Task: estimate the HSE06+D3(BJ) result for TaTiVWS8 [P2/m].
Answer: magnetic moment per atom 0.1 μB per atom

Q: What does MS1 give for Ag4Co [Ibam] (+1.5% uniaxial strain along [100], other dimensions held)?
A: The magnetic moment per atom is 0.4 μB per atom.

Q: What does GGA-PBEsol give for CuZn5O6 [P3m1] (remark: doubtful: the cell isn't fully relaxed)?
A: The magnetic moment per atom is 0.0 μB per atom.

Task: estimate the rev-vdW-DF2 result for MnPdPtO6 [P-31c].
Answer: magnetic moment per atom 0.3 μB per atom

Task: estimate the r²SCAN result for MgVO3 [Cmcm] (+1.6% biaxial strain in the (100) plane).
Answer: magnetic moment per atom 0.2 μB per atom

Q: What does B3LYP give for Ag3RuF7 [Cm]?
A: The magnetic moment per atom is 0.2 μB per atom.

Q: What does MS-B86bl give for HfV2CrN4 [Cmmm] (on the lattice of TiV2CrN4)?
A: The magnetic moment per atom is 0.6 μB per atom.

Q: What does GGA-PBEsol give for FeCoNi6B4 [Amm2] (at 12 GPa)?
A: The magnetic moment per atom is 0.2 μB per atom.